Simulation summary

At the r²SCAN+rVV10 level, triclinic C18H20Cu2I2N2O4S2 (P-1, No. 2) shows a bulk-to-shear modulus ratio of 2.08, a longitudinal elastic wave velocity (vl) of 3.53 km/s, a shear wave velocity of 1.91 km/s, a Debye velocity of 2.13 km/s, a Debye temperature (ΘD) of 288 K and a κph,min of 0.84 W m-1 K-1.

At the r²SCAN+rVV10 level, Sr(OH)Cl·4H2O (P-1) shows an effective mass of holes at 6° to the c-axis of 6.2 mₑ, a hole effective mass along a direction 17° from [110] of 22 mₑ and a hole effective mass along a direction 7° from [1−10] of 46 mₑ.

At the DFT (r2SCAN) level, orthorhombic In5Th3 (Cmcm, No. 63) shows a N(EF) including spin-orbit coupling of 0.48 per eV per atom.

At the DFT (r2SCAN) level, ZrTa2C2 (Immm) (remark: metallic, and in good metals electrons carry most of the heat) shows a Wiedemann–Franz electronic thermal conductivity at 300 K of 42 W m-1 K-1, a bulk-to-shear modulus ratio of 1.53, a longitudinal elastic wave velocity (vl) of 6.00 km/s, a shear wave velocity of 3.55 km/s, a Debye velocity of 3.93 km/s, a Debye temperature (ΘD) of 486 K and a κph,min of 1.3 W m-1 K-1.

According to DFT (r2SCAN), hexagonal ZnAuAc (P63/mmc, No. 194) has a reflectance (λ = 450 nm) of 53 %, a reflectance (λ = 550 nm) of 71 %, a reflectance (λ = 633 nm) of 76 % and a reflectance (λ = 650 nm) of 76 %.

According to DFT (r2SCAN), MgPd6As2 (C2/m) has a V/N of 15 Å^3/atom.

According to DFT (r2SCAN), Ta4NbMo3 (Pmmm) has an elastic modulus c11 of 336 GPa, an elastic modulus c12 of 174 GPa, an elastic modulus c13 of 162 GPa, an elastic modulus c22 of 286 GPa, an elastic modulus c23 of 209 GPa and an elastic modulus c33 of 301 GPa.

At the r²SCAN+U+rVV10 shifted to the HSE06 gap level, monoclinic FeGe2F6 (C2/c, No. 15) shows a refractive index extrapolated to infinite wavelength of 1.90, an ε_inf of 3.59, a real refractive index (589 nm) of 2.13, a long-wavelength birefringence of 0.428, a birefringence at 589 nm of 0.870 and an absorption threshold for vertical transitions at α = 1 μm⁻¹ of 2.30 eV.